| Crystal | Space group | Case | Functional | Remark | Result |
|---|---|---|---|---|---|
| BaLaFeTiO6 | I-4 | - | DFT-r2SCAN | not the ground state | photon energy at which the absorption coefficient reaches 10 μm⁻¹ 2.562 eV; reflectance (589 nm) 22.38 %; refractive index at 589 nm 2.793; imaginary part of the refractive index at 589 nm 0.073; refractive index at 193 nm 1.890; imaginary part of the refractive index at 193 nm 1.081 |
| tetragonal Np2Te5 | P4_2/nmc, #137 | +1.5% [110] uniaxial strain | DFT-HSE06 | - | magnetic moment 0.99 μB/atom |
| orthorhombic-I ZrO2 | - | (001)-plane biaxial strain: +0.8% | DFT-PBEsol | - | electron effective mass m* 1.31 m₀ |
| rhombohedral Cu6Ni | R-3m, #166 | - | PET-OMat-S (machine-learned potential) | without LO-TO splitting | highest phonon wavenumber at q = 0 (without LO–TO splitting) 239 cm-1 |